Calculated properties

RaPb₄S₅ (Immm)
functional: r²SCAN+rVV10
electron effective mass: 0.41 m_e